formula, space group, method, energy relative to the composition-weighted average of Mg2CdZnSe4 and Mg2CdZnS4 in their Cm forms [meV per atom]
Mg2CdZnSe3S, Cm, vdW-DF3-opt1, -7.849